First-principles data

| Formula | Space group | Functional | Remark | Formation energy from the elements [eV per atom] |
|---|---|---|---|---|
| Pb$_4$MgSe$_2$Te$_3$ | I4mm | r2SCAN meta-GGA | - | -0.64 |
| C8H7NO2 | P21 | rVV10 | - | -0.30 |
| PbZn$_2$O$_3$ | Immm | SevenNet-0 (machine-learned potential) | - | -1.20 |
| MgIr2Ge2 | Pmmn | MS1 | doubtful: it includes the strain energy of another functional's geometry | -0.36 |